First-principles data

Task: estimate the transition-state theory on optB88-vdW//r2SCAN+rVV10 result for the reaction PhPO3H2 → C6H6O3P* + H* (by O-H scission, opening one of the surface's Si-O bonds; PhPO3H2 = phenylphosphonic acid) on methylated amorphous SiO2 (a model of SiOCH), with 2.8 Si-CH3 and 1.4 OH per nm² (1.45 nm² cell, gas at 10 Pa) (remark: r2SCAN+rVV10 missed its lab check on sticking probabilities; a lower path may exist; one patch of a glass that a learned potential made; the product can fall back, so it assumes a further step that takes 1 s; the slab may have a lower form; with estimated vibrations).
Answer: log10 of the net rate per site in s⁻¹, ignoring competing reactions (150 °C) -10.1, log10 of the net rate per site in s⁻¹, ignoring competing reactions (250 °C) -8.6, log10 of the net rate per site in s⁻¹, ignoring competing reactions (350 °C) -9.5 and log10 of the net rate per site in s⁻¹, ignoring competing reactions (450 °C) -10.3

Q: What does transition-state theory on rev-vdW-DF2//r2SCAN+rVV10 give for the reaction [C2H3O2]* + Ru(EtCp)(NC4H4) → EtCp* + [C2H3O2]Ru(NC4H4)* (Ru(EtCp)(NC4H4) = (ethylcyclopentadienyl)(pyrrolyl)ruthenium) at a full inhibitor layer of acetic acid (bound by AcOH → C2H3O2* + ½ H2; 7.6 per nm²) on bare (0001) face of ruthenium (10 Pa gas pressure, 1.57 nm² cell) (remark: not checked against measurements; from a constrained structure, not a true saddle; the final products' energy is unknown; with estimated vibrations)?
A: The log10 of the net rate per site in s⁻¹, ignoring competing reactions (150 °C) is -91.8, the log10 of the net rate per site in s⁻¹, ignoring competing reactions (250 °C) is -74.4 and the log10 of the net rate per site in s⁻¹, ignoring competing reactions (350 °C) is -62.7.

Q: What does transition-state theory on ωB97M-V//r2SCAN+rVV10 give for the reaction GeH4 → GeH3* + H* (with the H going to the surface's O) on amorphous HfO2 with 6.7 OH per nm² (1.19 nm² cell, gas at 10 Pa) (remark: r2SCAN+rVV10 missed its lab check on sticking probabilities; a by-product's leaving isn't counted; one patch of a glass that a learned potential made; other bonds change too; the product can fall back, so it assumes a further step that takes 1 s; with estimated vibrations)?
A: The log10 of the net rate per site in s⁻¹, ignoring competing reactions (150 °C) is -19.2, the log10 of the net rate per site in s⁻¹, ignoring competing reactions (250 °C) is -18.1, the log10 of the net rate per site in s⁻¹, ignoring competing reactions (350 °C) is -17.4 and the log10 of the net rate per site in s⁻¹, ignoring competing reactions (450 °C) is -16.8.

Task: estimate the transition-state theory on optB88-vdW//r2SCAN+rVV10 result for the reaction GaMe3 → C3H8Ga* + H* (by C-H scission; GaMe3 = trimethylgallium) at a full inhibitor layer of butanethiol (bound by BuSH → C4H9S* + ½ H2; 5.9 per nm²) on bare (110) face of molybdenum (10 Pa gas pressure, 1.54 nm² cell) (remark: not checked against measurements; an unconfirmed saddle; assumes that the H is carried off; with estimated vibrations).
Answer: log10 of the net rate per site in s⁻¹, ignoring competing reactions (150 °C) -27.8, log10 of the net rate per site in s⁻¹, ignoring competing reactions (250 °C) -22.8 and log10 of the net rate per site in s⁻¹, ignoring competing reactions (350 °C) -19.3

Task: estimate the transition-state theory on rev-vdW-DF2//r2SCAN+rVV10 result for the reaction C4H11O3Si* + H* → Si(nBu)(OH)3 at a full inhibitor layer of butyltrihydroxysilane (bound by Si(nBu)(OH)3 + OH* → SiC4H11O3* + H2O; 3.6 per nm²) on amorphous Al2O3 surface with an OH density of 7.2 nm⁻² (1.11 nm² periodic slab model) (remark: r2SCAN+rVV10 missed its lab check on layers' densities and losses; one patch of a glass that a learned potential made; the slab has a lower form; with estimated vibrations).
Answer: log10 of the net rate per site in s⁻¹, ignoring competing reactions (150 °C) -11.2, log10 of the net rate per site in s⁻¹, ignoring competing reactions (250 °C) -5.4, log10 of the net rate per site in s⁻¹, ignoring competing reactions (350 °C) -1.4 and log10 of the net rate per site in s⁻¹, ignoring competing reactions (450 °C) 1.4

Q: What does transition-state theory on rev-vdW-DF2//r2SCAN+rVV10 give for the reaction NH2* + iPrOH → OiPr* + NH3 (iPrOH = isopropanol) on a-Si3N4 with an areal density of 4.3 per nm² for NH2 and 4.3 per nm² for NH (10 Pa gas pressure, 1.16 nm² cell) (remark: this method missed its lab check on sticking probabilities; its edge-sharing tetrahedra may be unusually reactive; one patch of a glass that a learned potential made; the slab has a lower form; with estimated vibrations)?
A: The log10 of the net rate per site in s⁻¹, ignoring competing reactions (150 °C) is -8.5, the log10 of the net rate per site in s⁻¹, ignoring competing reactions (250 °C) is -7.1, the log10 of the net rate per site in s⁻¹, ignoring competing reactions (350 °C) is -6.1 and the log10 of the net rate per site in s⁻¹, ignoring competing reactions (450 °C) is -5.3.

Task: estimate the transition-state theory on r2SCAN+rVV10 result for the reaction Mo(CO)6 → Mo(CO)5* + CO* at a full inhibitor layer of methanethiol (bound by MeSH → CH3S* + ½ H2; 8.1 per nm²) on bare (110) face of tungsten (10 Pa gas pressure, 1.48 nm² cell) (remark: not checked against measurements; a higher saddle may lie on the way; from a constrained structure, not a true saddle; other bonds change too; the inhibitors move aside, over an unknown barrier; the product can fall back, so it assumes a further step that takes 1 s; the top may be a constrained point on the way into the layer; with estimated vibrations).
Answer: log10 of the net rate per site in s⁻¹, ignoring competing reactions (150 °C) -34.4, log10 of the net rate per site in s⁻¹, ignoring competing reactions (250 °C) -28.6 and log10 of the net rate per site in s⁻¹, ignoring competing reactions (350 °C) -26.2

Q: What does transition-state theory on optB88-vdW//r2SCAN+rVV10 give for the reaction HCOOH → CHO2* + H* (by C-H scission, on the surface's metal atoms) on pristine (100) surface of TiN (10 Pa gas pressure, 1.16 nm² cell) (remark: r2SCAN+rVV10 missed its lab check on sticking probabilities; assumes that the H is carried off; with estimated vibrations)?
A: The log10 of the net rate per site in s⁻¹, ignoring competing reactions (150 °C) is -0.8, the log10 of the net rate per site in s⁻¹, ignoring competing reactions (250 °C) is -0.5, the log10 of the net rate per site in s⁻¹, ignoring competing reactions (350 °C) is -0.4 and the log10 of the net rate per site in s⁻¹, ignoring competing reactions (450 °C) is -0.3.

Task: estimate the transition-state theory on ωB97M-V//r2SCAN+rVV10 result for the reaction O-H* + MoO2Cl2 → O-MoO2Cl* + HCl at a full inhibitor layer of (dimethylamino)trimethylsilane (bound by SiMe3(NMe2) + H* → SiC3H9* + C2H7N; 2.7 per nm²), less one molecule per cell, on amorphous WO3 slab with a surface OH density of 4.1 per nm², modeling the native oxide on tungsten (10 Pa gas pressure, 1.46 nm² cell) (remark: not checked against measurements; one patch of a glass that a learned potential made; with estimated vibrations).
Answer: log10 of the net rate per site in s⁻¹, ignoring competing reactions (250 °C) -8.7, log10 of the net rate per site in s⁻¹, ignoring competing reactions (400 °C) -7.0 and log10 of the net rate per site in s⁻¹, ignoring competing reactions (550 °C) -5.9

Task: estimate the transition-state theory on HSE06-D3(BJ)//r2SCAN+rVV10 result for the reaction Ru(PhEt)(Et-chd) → C16H21Ru* + H* (by C-H scission; Ru(PhEt)(Et-chd) = (1-ethyl-1,4-cyclohexadiene)(ethylbenzene)ruthenium) on Cu native-oxide surrogate, Cu2O(100) with 5.6 bridging OH per square nanometer (10 Pa gas pressure, 1.43 nm² cell) (remark: r2SCAN+rVV10 missed its lab check on sticking probabilities; a by-product's leaving isn't counted; a lower path may exist; crowded by its periodic images; the product can fall back, so it assumes a further step that takes 1 s; with estimated vibrations).
Answer: log10 of the net rate per site in s⁻¹, ignoring competing reactions (150 °C) -19.3, log10 of the net rate per site in s⁻¹, ignoring competing reactions (250 °C) -18.3, log10 of the net rate per site in s⁻¹, ignoring competing reactions (350 °C) -17.9 and log10 of the net rate per site in s⁻¹, ignoring competing reactions (450 °C) -17.6

Task: estimate the transition-state theory on r2SCAN+rVV10 result for the reaction GeH4 → GeH3* + H* (opening one of the surface's Si-Ge bonds) on Si0.5Ge0.5(100)-(2×1) with the dangling bond of each dimer atom saturated by one H (10 Pa gas pressure, 1.22 nm² cell) (remark: this method missed its lab check on sticking probabilities; one random arrangement of the alloy; with estimated vibrations).
Answer: log10 of the net rate per site in s⁻¹, ignoring competing reactions (150 °C) -20.5, log10 of the net rate per site in s⁻¹, ignoring competing reactions (250 °C) -16.1, log10 of the net rate per site in s⁻¹, ignoring competing reactions (350 °C) -13.1 and log10 of the net rate per site in s⁻¹, ignoring competing reactions (450 °C) -10.9

Q: What does transition-state theory on rev-vdW-DF2//r2SCAN+rVV10 give for the reaction HfCl4 → HfCl4* (between the inhibitors) at a full inhibitor layer of (dimethylamino)trimethylsilane (bound by SiMe3(NMe2) → SiC5H14N* + ½ H2; 2.0 per nm²) on bare Co(0001) (1.47 nm² cell, gas at 10 Pa) (remark: not checked against measurements; from a constrained structure, not a true saddle; the inhibitors move aside, over an unknown barrier; the product can fall back, so it assumes a further step that takes 1 s; the top may be a constrained point on the way into the layer; with estimated vibrations)?
A: The log10 of the net rate per site in s⁻¹, ignoring competing reactions (150 °C) is 3.4, the log10 of the net rate per site in s⁻¹, ignoring competing reactions (250 °C) is 2.6 and the log10 of the net rate per site in s⁻¹, ignoring competing reactions (350 °C) is 0.3.

Task: estimate the transition-state theory on HSE06-D3(BJ)//r2SCAN+rVV10 result for the reaction C6H11O* + H2 → C6H12O + H* at a full inhibitor layer of 3-hexyne (bound by hexyne + H* → C6H11*; 3.0 per nm²) on hydroxylated monoclinic ZrO2(-111), with 4.5 bridging OH per nm² (1.33 nm² cell, gas at 10 Pa) (remark: r2SCAN+rVV10 missed its lab check on layers' densities and losses; a higher saddle may lie on the way).
Answer: log10 of the net rate per site in s⁻¹, ignoring competing reactions (150 °C) -15.8, log10 of the net rate per site in s⁻¹, ignoring competing reactions (250 °C) -11.2, log10 of the net rate per site in s⁻¹, ignoring competing reactions (350 °C) -8.3 and log10 of the net rate per site in s⁻¹, ignoring competing reactions (450 °C) -6.7

Q: What does transition-state theory on optB88-vdW//r2SCAN+rVV10 give for the reaction AlEt3 → C6H14Al* + H* (by C-H scission; AlEt3 = triethylaluminium) on bare (111) face of copper (10 Pa gas pressure, 0.88 nm² cell) (remark: r2SCAN+rVV10 missed its lab check on sticking probabilities; assumes that the H is carried off; crowded by its periodic images)?
A: The log10 of the net rate per site in s⁻¹, ignoring competing reactions (150 °C) is 2.5, the log10 of the net rate per site in s⁻¹, ignoring competing reactions (250 °C) is 1.8, the log10 of the net rate per site in s⁻¹, ignoring competing reactions (350 °C) is 1.4 and the log10 of the net rate per site in s⁻¹, ignoring competing reactions (450 °C) is 1.1.

Q: What does transition-state theory on optB88-vdW//r2SCAN+rVV10 give for the reaction SiMe3(NMe2) → SiC5H15N(H)* (in which the surface's O-H bond parts, with what it took from the surface in brackets; SiMe3(NMe2) = (dimethylamino)trimethylsilane) on native-oxide model for ruthenium consisting of a disordered RuO2 layer on Ru(0001) with 3.8 OH per square nanometre (10 Pa gas pressure, 1.57 nm² cell) (remark: r2SCAN+rVV10 missed its lab check on sticking probabilities; includes a change of the surface's moments; includes a rearrangement of the surface; its electronic state is in doubt; no saddle was found; one patch of a glass that a learned potential made; the product can fall back, so it assumes a further step that takes 1 s)?
A: The log10 of the net rate per site in s⁻¹, ignoring competing reactions (150 °C) is 2.9, the log10 of the net rate per site in s⁻¹, ignoring competing reactions (250 °C) is 0.3, the log10 of the net rate per site in s⁻¹, ignoring competing reactions (350 °C) is -1.9 and the log10 of the net rate per site in s⁻¹, ignoring competing reactions (450 °C) is -3.5.

Q: What does transition-state theory on HSE06-D3(BJ)//r2SCAN+rVV10 give for the reaction [C2H5O]* + Ru(tmm)(CO)3 → [C2H5O]Ru(tmm)(CO)2* + CO (Ru(tmm)(CO)3 = tricarbonyl(trimethylenemethane)ruthenium) at a full inhibitor layer of ethanol (bound by EtOH + OH* → C2H5O* + H2O; 4.7 per nm²), less one molecule per cell, on amorphous Ta2O5 surface with an OH density of 4.7 nm⁻² (10 Pa gas pressure, 1.27 nm² cell) (remark: not checked against measurements; an unconfirmed saddle; one patch of a glass that a learned potential made; the slab has a lower form; with estimated vibrations)?
A: The log10 of the net rate per site in s⁻¹, ignoring competing reactions (150 °C) is -16.6, the log10 of the net rate per site in s⁻¹, ignoring competing reactions (250 °C) is -13.7 and the log10 of the net rate per site in s⁻¹, ignoring competing reactions (350 °C) is -11.7.

Q: What does transition-state theory on rev-vdW-DF2//r2SCAN+rVV10 give for the reaction Ru(tmm)(CO)3 → RuC7H6O3* (in which the surface's Si-N bond parts; Ru(tmm)(CO)3 = tricarbonyl(trimethylenemethane)ruthenium) on amorphous Si2N2O functionalized with NH2 at 1.7/nm², OH at 3.4/nm² and NH at 3.4/nm² (10 Pa gas pressure, 1.18 nm² cell) (remark: this method missed its lab check on sticking probabilities; its edge-sharing tetrahedra may be unusually reactive; one patch of a glass that a learned potential made; the slab has a lower form; with estimated vibrations)?
A: The log10 of the net rate per site in s⁻¹, ignoring competing reactions (150 °C) is -18.4, the log10 of the net rate per site in s⁻¹, ignoring competing reactions (250 °C) is -15.1, the log10 of the net rate per site in s⁻¹, ignoring competing reactions (350 °C) is -12.8 and the log10 of the net rate per site in s⁻¹, ignoring competing reactions (450 °C) is -11.4.

Q: What does transition-state theory on ωB97M-V//r2SCAN+rVV10 give for the reaction Si-H* + SiH2I2 → Si-I* + SiH3I on Si(100)-(2×1), with one H on each dimer atom (1.18 nm² cell, gas at 10 Pa) (remark: r2SCAN+rVV10 missed its lab check on sticking probabilities)?
A: The log10 of the net rate per site in s⁻¹, ignoring competing reactions (150 °C) is -13.3, the log10 of the net rate per site in s⁻¹, ignoring competing reactions (250 °C) is -10.7, the log10 of the net rate per site in s⁻¹, ignoring competing reactions (350 °C) is -9.0 and the log10 of the net rate per site in s⁻¹, ignoring competing reactions (450 °C) is -7.7.